Au2HgTe2 (Pmmn); HSE06; mean atomic volume 26 Å^3/atom